DFT results

We ran PBEsol ΔSCF on r2SCAN geometries on tellurium substituting for phosphorus next to a gallium-site vacancy in zinc-blende gallium monophosphide (No. 216) (charge -2, atom: Te with 3 Ga at 2.61 Å, part of the defect) (remark: such values missed their lab check, which had only other elements; one k-point can split like atoms by about 0.3 eV) and found that its Te 3d core-level binding energy shift relative to substitutional Te on the P site in charge state +1 is -1.23 eV.